Computed values

According to r2SCAN, orthorhombic Ag5Au3 [Cmmm] has a real part of the dielectric constant at a wavelength of 633 nm of -16 and a dielectric loss factor ε″ at 633 nm wavelength of 2.2.

At the r2SCAN level, MgHgSi2As4 [I-4] shows an electron DOS effective mass of 0.11 m₀, a conduction band effective density of states N_c at 300 K of 9.5e+17 cm^-3, a CB1–CB2 separation of 0.52 eV, a m_h* of 0.50 m₀, a m*_DOS,h of 0.64 m₀ and a hole effective density of states (Nv) at 300 K of 1.3e+19 cm^-3.

According to r2SCAN, monoclinic La8PtGa2 [C2/m] has a G-modulus of 14.8 GPa, a Young's modulus E of 39.6 GPa, a Poisson's ratio σ of 0.34, a D_calc of 7.10 g/cm^3, a modulus of hydrostatic compression of 39.1 GPa and an elastic anisotropy index Aᵁ of 1.2.

According to r2SCAN, Ti3Nb [P63/mmc] has a reflectance (λ = 450 nm) of 57 %, a reflectance (λ = 550 nm) of 63 %, a reflectance (λ = 633 nm) of 61 % and a reflectance (λ = 650 nm) of 60 %.